We ran PBEsol on InScAl2O6 (space group P21/c) and found that its average distance from the In site to its 6 nearest neighbors is 2.212 angstrom.
We ran r2SCAN on AlIn2N3 (space group C2/m, monoclinic) and found that its average distance from the In site to its 6 nearest neighbors is 2.275 angstrom.
We ran LDA on In2N4ScY (space group P2/m, monoclinic) and found that its average distance from the In site to its 6 nearest neighbors is 2.329 angstrom.
We ran r2SCAN on SnGeInSb3Te8 (space group Pm) and found that its average distance from the In site to its 6 nearest neighbors is 3.052 angstrom.
When Y2ScInN4 (space group P2/m) is calculated with PBEsol, the average distance from the In site to its 6 nearest neighbors is 2.365 angstrom.
When In2N7Sc5 (space group C2/m, monoclinic) is calculated with PBEsol, the average distance from the In site to its 6 nearest neighbors is 2.313 angstrom.
When CuInO8W2 (space group P2, monoclinic) is calculated with PBEsol, the average distance from the In site to its 6 nearest neighbors is 2.146 angstrom.
We ran r2SCAN on ordered In0.75Al0.25N (space group C2/m, monoclinic) and found that its average distance from the In site to its 6 nearest neighbors is 2.306 angstrom.